DFT (LDA) run on Cr2S3 in R-3, +2.4% uniaxial strain along [0001], other dimensions held finished: largest spin moment on one atom = 2.084 μB, energy relative to the unstrained cell = 3.245 meV/atom, uniaxial stress, positive in tension = 2.873 GPa; vs expt.: unstrained Cr2S3 (β, R-3): ordered moment = 1.72 μB (for Cr, 4.2 K, Cr I site)
PBEsol+U run on La2ScFeO6 in R-3, at 5 GPa finished: largest spin moment on one atom = 4.077 μB
PBE+U run on gadolinium ruthenium germanide GdRuGe in Pnma, orthorhombic finished: largest spin moment on one atom = 6.940 μB
DFT (r2SCAN) run on Co2NiP2O8 in P21/c finished: largest spin moment on one atom = 2.710 μB